First-principles data

Within LDA, Sr2FeNbO6 [P4/mmm, #123] (lattice fixed to that of Sr2AlNbO6) is found to have a magnetic moment of 0.29 μB/atom.